First-principles data

| Formula | Symmetry | Method | Theoretical band gap [eV] |
|---|---|---|---|
| Ag7Si | Fm-3m | vdW-DF-cx | 0.00 |